Computed values

Compound, Symmetry, Functional, Electron effective mass [m0]
Ga4SiGe3O14, R-3m, DFT-r2SCAN, 0.26